DFT results

When CsRbZrTe3 (space group P21/c) is calculated with r2SCAN, from the elastic constants, the compressional wave speed in the polycrystal is 2.32 km/s, the vt (polycrystal) is 1.17 km/s and the elastic Debye temperature is 105 K.

When TaKSeS (space group P63mc) is calculated with r2SCAN+rVV10 with independent particles and HSE06's gap, where absorption reaches 1 per μm (remark: by direct transitions alone, 0.51 eV above the indirect gap), the threshold energy hν for an absorption coefficient of 1 per micron is 1.72 eV.

We ran DFT (r2SCAN) on Sn4BiPTe4 (space group C2/m) and found that its net spin moment is 0.0 μB per atom.

We ran DFT (r2SCAN) on Hg2Li (space group P6222) and found that its net spin moment is 0.0 μB per atom.

When Sc3LiSb4 (space group Pm-3m) is calculated with DFT (r2SCAN), the density ρ is 5.17 g/cm^3, the E_hull (compound itself excluded from the hull) is 129 meV atom⁻¹, the cohesive energy of the solid is 3.82 eV atom⁻¹ and the DOS at EF is 0.47 per eV per atom.

We ran DFT (r2SCAN) on Co2CsAs2 (space group I4/mmm) and found that its phonon-limited resistivity at 300 K along the most conductive direction (r2SCAN) is 15.31 micro-ohm cm, its resistivity anisotropy ρ_max/ρ_min (r2SCAN) is 10.53, its phonon-limited resistivity at 77 K from the Ziman formula (r2SCAN) is 3.31 micro-ohm cm, its temperature coefficient of the phonon-limited resistivity at 300 K in r2SCAN is 0.366 % per K, its electron mean free time in the Drude model at 300 K is 24.4 fs and its intraband plasma energy at the r2SCAN level is 3.02 eV.

We ran vdW-DF-cx on SnAu4 (space group R-3m) and found that its theoretical band gap is 0.0 eV.

We ran DFT (r2SCAN) on Fe16MnTi7Si8 (space group Fm-3m) and found that its shear modulus is 167 GPa and its Young's modulus is 410 GPa.